We ran r²SCAN+rVV10 on F dopant on the O site at the 180° (010) domain wall in orthorhombic Pca2_1 Hf$_{0.5}$Zr$_{0.5}$O$_{2}$ (tetragonal distortion pattern retained, polar layers in registry, alternating cation planes along [001], q = +1, defect at fractional coordinates (0.25, 0.75, 0.25) of the nonpolar parent, 3-coordinate O site, 53 Å² of wall per defect) and found that its minimum F bond length at the lowest-energy domain-wall site is 2.13 Å, its net atomic charge of F from Bader analysis, most stable site at the DW is -0.82 e, its distance from F to its nearest bonded neighbor in the preferred domain is 2.16 Å and its Bader charge on F in the energetically favored domain is -0.82 e.